DFT (r2SCAN) run on Pd6Au2Si (#38) finished: resistivity times mean free path along worst axis = 20.8 ×10⁻¹⁶ Ω m²
DFT (r2SCAN) run on YPd3Ga2 (#194) finished: resistivity times mean free path along worst axis = 17.5 ×10⁻¹⁶ Ω m²